DFT results

We ran r2SCAN+rVV10 on TlCeTeS [R3m, #160] and found that its modulus of the Ce atomic spin moment with SO coupling is 1.00 μ_B. We ran DFT (r2SCAN) on Hf4AuSi4 [C2/m, #12] and found that its average interband contribution to Im(ε) in the 800–2500 nm range is 31. We ran r2SCAN+rVV10 shifted to the HSE06 gap on C10H16FeN6O2 [Cc] and found that its n(589 nm) at 30° from c is 1.79, its b-axis refractive index at 589 nm is 1.98 and its real part of the refractive index at 589 nm with the electric field 20° off the a axis is 2.01. We ran DFT (r2SCAN) on ZnPtF6 [R-3, #148] and found that its electron band mass is 2.70 m₀.